DFT results

UCu2Cs2S4 [No. 12]
functional: r²SCAN+rVV10
U-site μ_spin magnitude (incl. SOC): 1.79 μ_B